First-principles data

hybrid DFT (HSE06) predicts that Au2GaInTe4 (space group I-42m) has a theoretical electronic band gap Eg with SOC included of 0.00 eV. DFT (r2SCAN) gives rubidium hexafluoroiridate(V) (space group R-3m) a cohesive energy with SOC of 3.72 eV/atom.